Simulation summary

compound	system	functional	Pd-Cl distance (centre to ligand) [Å]	shortest Pd-C distance (centre to ligand) [Å]	longest Pd-C distance (centre to ligand) [Å]	intrinsic atomic orbital charge on the central Pd [e]	Bader charge on the central Pd [e]
gaseous PdCl2(cod)	cod: 1,5-cyclooctadiene	PBE0-D3(BJ)	2.277	2.180	2.201	0.79	0.63